First-principles data

Crystal & Symmetry & Case & Method & Result \\
\hline
KMo2P2 & I4/mmm & (001) surface, another cut & PBE & surface energy per unit area 0.70 J/m2 \\
SrMg$_{2}$Sb$_{2}$ & P$\bar{3}$m1, no. 164 & - & HSE06 & computed minimum direct band gap 2.18 eV \\